Computed values

| formula | space group | case | functional | remark | m_e* [m_e] |
|---|---|---|---|---|---|
| At1 In1 | Fm-3m | - | DFT-PBEsol | - | 0.15 |
| ordered Ga0.5Al1.5BN3 | P3m1 | under 2.5 GPa | DFT-PBEsol | doubtful | 0.70 |
| Ga1 Ir1 Li1 Nb1 | F-43m | - | DFT-HSE06 | - | 0.32 |
| Mg6 O8 Pb1 | Fm-3m | - | DFT-PBEsol | - | 0.33 |
| Cu2HgSiS4 | I-42m | at 2 GPa | DFT-HSE06 | - | 0.22 |
| Cd3 Pb1 S4 | Pm | (001) in-plane biaxial strain of +2.25% | DFT-HSE06 | - | 0.30 |
| Ge1 Mg6 O8 | Fm-3m | +1.6% (001) biaxial strain, out-of-plane dimension fixed | mTASK | - | 0.42 |
| CH7N7O4 | Pc | -3% (001) biaxial strain, out-of-plane dimension fixed | r2SCAN+D3(BJ) | doubtful | 5.13 |
| Cs3NbSe2Te2 | Fmm2 | - | PBEsol+D3(BJ) | - | 0.91 |
| C8H10N2 | P21/c | - | r2SCAN+D3(BJ) | - | 1.61 |
| Br1 Cl2 Rb1 | R-3m | (0001) in-plane biaxial strain of -1% | DFT-r2SCAN | - | 1.15 |
| alpha-KrF2 | I4/mmm | at 0.5 GPa | GLLB-SC | doubtful: the differences between the cells may be largely numerical noise or rounding | 1.68 |
| hexagonal gallium(II) sulfide | - | -0.75% [11-20] uniaxial strain | rev-vdW-DF2 | doubtful | 0.40 |
| Mg3 S1 Se2 | P3m1 | - | DFT-HSE06 | - | 0.23 |
| Y2S3 | Fddd | -1% biaxial strain in the (001) plane | DFT-PBEsol | - | 0.42 |
| C14H8O2 | P21/c | - | DFT-r2SCAN | doubtful | 2.59 |
| H1 I3 | P21/m | - | rev-vdW-DF2 | doubtful | 0.48 |
| ordered CuIn0.25Ga0.25Al0.5S2 | Amm2 | - | DFT-PBEsol | - | 0.16 |
| YLuMg2P2O2 | P2/m | - | DFT-r2SCAN | - | 0.42 |
| Au1 Cl1 S2 | C2221 | - | rev-vdW-DF2 | doubtful: two programs disagree under rev-vdW-DF2 | 0.45 |
| AgAlSe2 (silver aluminum selenide) | P3m1 | - | SCAN | - | 0.13 |
| ordered Mg0.5Zn0.5O | Pmmn | - | DFT-PBEsol | - | 0.27 |
| C1 Li1 N1 O1 | R3m | - | DFT-r2SCAN | - | 0.67 |
| BaCaBiBr | R-3m | -3% uniaxial strain along [1-100] | LDA (VWN) | - | 0.20 |